formula; symmetry; case; theory; result
yttrium oxide iodide (YOI); R-3m; -; rev-vdW-DF2; net moment 0.00 μB/atom
molybdenum monophosphide (MoP); P-6m2; (10-11) slab; DFT (r2SCAN); surface energy 2.11 J/m2
HgTi(AsO4)2; C2/m; -; r²SCAN+rVV10; "density 5.24 g/cm³; energy above competing phases 28 meV/atom; cohesive energy 4.60 eV/atom"
ThRh2; P63/mmc; -; DFT (PBE); "density 12.60 g/cm³; energy above competing phases 12 meV/atom; cohesive energy 6.71 eV/atom; states at Fermi level 0.24 per eV per atom"
Zn2ZrTiN4; Pm; (010) surface; r²SCAN+rVV10; "semilocal ionisation energy 4.29 eV; semilocal electron affinity 2.54 eV"
rubidium hexafluorohafnate(IV) (Rb2HfF6); P-3m1; -; DFT (r2SCAN); energy of formation -3.70 eV/atom
Pd7Au2Bi; C2/m; -; r²SCAN+rVV10; net moment 0.00 μB/atom
Fe2CoNi; P4/mmm; -; DFT (r2SCAN); energy of formation -0.09 eV/atom